Compound  Case  Functional  Remark  Result
(100)-oriented silicon (2×1 surface, 1 NH2 + 1 H on each dimer, all NH2 on one side of the dimer row)  etch step (*Si)2(*SiH)Si(NH2) + H2O(g) → (*Si)2(*SiH)Si(OH) + NH3(g) (H2O replacing NH2), supercell cross-section 1.18 nm²  HSE06-D3(BJ)//r2SCAN+rVV10 with a ωB97M-V cluster correction  not checked against measurements  E_ads = E(surface + reactant) − E(surface) − E(reactant) -0.50 eV; energy of the separated products relative to the separated reactants -0.41 eV; adsorbed product complex energy with respect to the isolated reactants -0.60 eV; desorption energy of the gas-phase product 0.19 eV
(101) surface of α-cristobalite SiO2 at a coverage of 4.9 NH2 nm⁻²  reaction N-H* + AlMe3 → N-AlMe2* + CH4 (first ligand exchange), slab area 1.63 nm² per cell  HSE06-D3(BJ)//r2SCAN+rVV10 with a ωB97M-V cluster correction  not checked against measurements; the surface is metastable, as it has a lower form  E(pre-reaction complex) − E(surface) − E(gas-phase reactant) -1.55 eV; energy of the separated products relative to the separated reactants -1.53 eV; reaction energy ΔE from non-interacting reactants to adsorbed products, desorption not included -1.74 eV; desorption energy of the gas-phase product 0.21 eV
β-Si3N4(0001) with 6.0 OH and 6.0 NH per nm²  etch step (*N)2(*NH)Si(OH) + HCl(g) → (*N)2SiCl(OH)···*NH2 (HCl adding across the Si-N back bond (to *NH)), 1.50 nm² cell  r2SCAN+rVV10  not checked against measurements; the surface is metastable, as it has a lower form  E_ads = E(surface + reactant) − E(surface) − E(reactant) -0.38 eV; ΔE_rxn (separated reactants → product, best site found) 1.13 eV
Si(001) surface with a 2×1 surface unit cell and Cl termination  reaction H(g) + Cl* → HCl(g) (abstraction by a radical) at a surface Ge atom next to Ge, periodic surface cell, 2.36 nm²  r2SCAN+rVV10  not checked against measurements  adsorption energy before reaction, E(adsorbed) − E(separated) -0.07 eV; overall reaction energy, from separated reactants to separated products -0.90 eV; product-complex energy relative to the separated reactants (products adsorbed, not yet desorbed) -1.17 eV; desorption energy of the gaseous product 0.27 eV
otherwise H-covered Si(001)-2×1, with one C atom just under the site  reaction Si2H6(g) → SiH3* + SiH3* (dissociative adsorption) at the two atoms of one dimer (bare Si and bare Si), 2.36 nm² cell  RPBE//r2SCAN+rVV10  not checked against measurements  adsorption energy before reaction, E(adsorbed) − E(separated) 0.15 eV; ΔE_rxn from the separated reactants to the product -1.78 eV
clean amorphous HfO2 surface  etch step SOCl2(g) → Cl (on 1 Hf) + SOCl (on 1 Hf and 1 O) (SOCl2 breaking its S-Cl bond), 1.19 nm^2 surface supercell  r2SCAN+rVV10  not checked against measurements; one patch of a glass that a learned potential made  E_ads of the reactant prior to reaction (more negative = stronger binding) -1.41 eV; ΔE from the separated reactants to the product -2.88 eV
clean (110) surface of RuAl  etch step NF3(g) → F (on 1 Ru) + NF2 (on 1 Ru) (NF3 breaking its N-F bond), 1.00 nm^2 surface supercell  RPBE//r2SCAN+rVV10  not checked against measurements; its electronic state is in doubt; r2SCAN+rVV10's magnetism here may be an artefact  E_ads of the reactant prior to reaction (more negative = stronger binding) -0.02 eV; ΔE from the separated reactants to the product -1.91 eV